Calculated properties

| crystal | space group | system | functional | remark | result |
|---|---|---|---|---|---|
| interstitial C at the asymmetric 48.9° Σ51 (1 -4 0)/(-10 -2 7) grain boundary in bcc Mo | - | site ranked 37 of 123 from the most stable by a learned potential, 0.81 solute atoms per nm² | RPBE | not checked against measurements; the solute changed the boundary's structure | ΔE_seg (reference: solute at its most stable site in bulk Mo, negative = favourable) -1.26 eV |
| quartz (SiO2) | #154 | pair made of a silicon-site vacancy and an oxygen-site vacancy, net spin 1 μB at charge -1 and 0 μB at charge -2 | DD-r²SCAN | it has rearranged away from the named sites; the carrier changes its orbital on the way; such barriers missed their lab check, and real ones can be far lower | classical barrier to electron trapping by the defect in charge state -1, from configuration-coordinate curves 1.77 eV; Marcus electron-capture barrier, q = -1 1.68 eV |
| one Ni atom on a free-standing pristine HfSe2 monolayer with the octahedral 1T structure | - | - | HSE06+rVV10 on r²SCAN+rVV10 geometries | the same calculation in r2SCAN+rVV10 missed its lab check; may not be converged | energy at the penetration transition state, referenced to the free atom -1.24 eV |
| Zn guest atoms at the symmetric (11-23)[1-100] tilt boundary of hcp Ru | - | substituting for Ru, 1.21 solute atoms per nm² | PBEsol + Landauer transport | the same calculation in r2SCAN missed its lab check on pure metals' clean boundaries; may not be converged | excess specific resistance relative to the clean boundary 0 fΩ m²; specific resistance (resistance × area) 0.647 fΩ m²; average reflection probability R 52.8 %; G/A (Landauer) 0.8162 ×10¹⁵ S/m² |
| unsupported (10-10) slab of corundum-type α-Al2O3 (space group R-3c) containing 12 cation layers | - | indexed on a 4.8 × 4.8 × 13.0 Å cell, with 3 H2O taken up on each face per 62 Å² cell | PBEsol on r²SCAN+rVV10 geometries | not checked against measurements; sensitive to the arrangement of H | absolute difference in E_vac between the top and bottom surfaces 0.00 eV |
| gas-phase dissociative electron attachment e⁻ + IrCp(C2Me2) → IrCp⁻ + MeC≡CMe | - | C2Me2: 2-butyne | r²SCAN-D4//ωB97X-D3(BJ) | not checked against measurements | thermochemical threshold at 0 K 3.27 eV |
| amorphous indium gallium zinc oxide with an atomic ratio of In:Ga:Zn = 1:3:2 | - | Ga atom (bonded to 4 O; 2.63 Å from the defect) at an O vacancy holding one H (charge -1; as H on metal; the missing O was bonded to 1 In and 3 Ga; nearest metals Ga at 1.8 Å, Ga at 2.2 Å, In at 2.2 Å, Ga at 2.4 Å and Ga at 3.0 Å) | LAK on r²SCAN geometries | such values missed their lab check; a learned potential made the glass; metals trap two of the electrons, and in HSE06 such forms are almost never as stable as charge +1; includes a lasting rearrangement of the glass | ⁷¹Ga C_Q 14.4 MHz |
| chd adsorbed on Si-terminated hexagonal MoSi2(10-11) | - | chd: 1,3-cyclohexadiene | rev-vdW-DF2 | this method missed its lab check on binding energies | free energy of adsorption with harmonic vibrational contributions at 200 °C and 10 Pa -0.10 eV; free energy of adsorption with harmonic vibrational contributions at 300 °C and 10 Pa 0.18 eV; free energy of adsorption with harmonic vibrational contributions at 400 °C and 10 Pa 0.45 eV |